Crystal, Space group, Case, Theory, Remark, Result
Cd6S5Se, C2, -, hybrid DFT (HSE06), -, calculated widest gap near the Fermi level 1.973 eV; calculated gap between filled and empty levels 1.973 eV
Sr2ZnGe2OS6, P-421m, -, hybrid DFT (HSE06), -, bulk modulus 47 GPa
2H-MoSe2, P63/mmc, "Y substituting for Mo, 1 in 8", DFT (LDA), doubtful: it includes the strain energy of another functional's geometry, substitution energy 0.66 eV
In2Se (indium(I) selenide), No. 63, "(001) surface plane, film 6.0 angstroms in thickness", DFT-PBEsol, -, surface energy 0.30 J/m2
KAgO2, Pmmm, "neutral Ag vacancy, 32-atom cell", HSEsol, -, calculated gap between filled and empty levels 0.679 eV; net spin moment of the cell 3 μB; largest spin moment on one atom 0.713 μB
ZrRuNiIn, No. 216, "(110) surface plane, film 9.0 angstroms in thickness", DFT-PBEsol, -, surface energy 1.67 J/m2
K2CaBr4, C2/m, "(100) surface, 6.1 Å film", DFT (r2SCAN), -, electron affinity 1.28 eV
In3Ga3Al2P8, No. 6, "Si_Ga defect (site 1 of 3), 1/6 substitution", hybrid DFT (HSE06), -, calculated widest gap near the Fermi level 1.283 eV; calculated gap between filled and empty levels 0.000 eV
Sr4RhAg, No. 15, -, PET-OMAD-S (machine-learned potential), -, shear modulus (Hill average) 10.30 GPa; Young's modulus (Hill average) 26.81 GPa; Poisson's ratio (Hill average) 0.302; longitudinal speed of sound in a polycrystal 2.810 km/s; transverse speed of sound in a polycrystal 1.497 km/s; elastic Debye temperature 154.0 K
CsRbNa2Cu2P2, Pm, -, DFT-PBEsol, doubtful, static permittivity 12.9
La3Pd4Zn4, No. 12, "Pt_Pd defect (next to 3 La and 6 Zn), 1/12 substitution", vdW-DF-cx, doubtful: it includes the strain energy of another functional's geometry, substitution energy -0.44 eV
Y3Cu4Zn2, No. 12, -, MACE-MPA-0 (machine-learned potential), -, energy of formation -0.30 eV/atom
NbIr, P4/mmm, "Al substituting for Ir, 1 in 16", hybrid DFT (HSE06), -, density of states within about 0.4 eV of the Fermi level 0.571 states/eV per atom
A15 chromium, -, "Na_Cr defect (12-fold site), 1/32 substitution", optB88-vdW, -, density of states within about 0.4 eV of the Fermi level 0.972 states/eV per atom
YHBrI, No. 186, "freestanding sheet, thickness of 4 layers", DFT (LDA), doubtful, electron affinity 2.94 eV
Mg6Rh2Pd, P-3m1, "Ag substituting for Mg (next to 3 Mg, 1 Pd and 3 Rh), 1 in 24", r2SCAN+D3(BJ), -, substitution energy 0.53 eV
YPt9Ga2, No. 123, "H_i^0 defect, 24-atom supercell, elemental reference states", DFT-PBEsol, -, defect formation energy 0.02 eV
AgCu4Zn8, No. 12, -, r2SCAN+SOC, -, density of states within about 0.4 eV of the Fermi level 0.197 states/eV per atom
HgN2, No. 12, -, SOGGA, doubtful, calculated smallest direct gap 0.521 eV
Al4PAsSb2, No. 156, -, hybrid DFT (HSE06), -, calculated widest gap near the Fermi level 1.034 eV; calculated gap between filled and empty levels 1.034 eV
TlSnCl3 (thallium tin trichloride), No. 161, "V_Tl^0 defect, supercell size: 30 atoms", DFT (LDA), "doubtful: the moment doesn't fit the electron count, so bands are partly filled on this k-mesh", net spin moment of the cell 0.555 μB; largest spin moment on one atom 0.118 μB
CrMn2Co, No. 123, -, DFT (LDA), doubtful, density of states within about 0.2 eV of the Fermi level 0.737 states/eV per atom; mean Fermi velocity 2.110 10⁵ m/s; spin polarisation near the Fermi level 30.69 %; largest spin moment on one atom 2.048 μB
Zr3AlC2 MAX phase, -, "Ti_Al defect, 1/6 substitution", DFT (r2SCAN), -, density of states within about 0.4 eV of the Fermi level 0.367 states/eV per atom
Sc2BiSbO8, No. 65, "(010) surface plane, film 10.4 angstroms in thickness", DFT (r2SCAN), -, calculated smallest direct gap 0.982 eV
MnNbO4, No. 119, "(100) surface plane, film 5.8 angstroms in thickness", AM05, -, net moment 0.67 μB/atom
Nb2Fe, No. 140, -, TASK, -, density of states within about 0.2 eV of the Fermi level 0.898 states/eV per atom
Ta6Ru7, No. 166, -, WC, -, density of states within about 0.4 eV of the Fermi level 1.144 states/eV per atom
Zr2Ni2In, No. 65, "(100) surface plane, film 7.8 angstroms in thickness", WC, -, work function 3.52 eV
Si8CGe7, No. 25, "Bi_Si defect (site 4 of 6), 1/16 substitution", r2SCAN+rVV10, -, substitution energy 1.67 eV
PdGaAl, No. 107, "(100) surface plane, film 10.0 angstroms in thickness", DFT (r2SCAN), -, density of states within about 0.2 eV of the Fermi level 0.233 states/eV per atom
Y3CuPd3Ga4, No. 44, -, DFT-PBEsol, -, density of states within about 0.4 eV of the Fermi level 0.623 states/eV per atom; energy of mixing from Y3Pd4Ga4 and Y3Cu4Ga4 in the Immm structure 4.179 meV/atom
Ta2Ni4AlGe5, No. 139, -, HSEsol, doubtful: the cell and its end members may not have kept one structure, energy of mixing from TaNi2Al3 and TaNi2Ge3 in the P4/mmm structure -38.06 meV/atom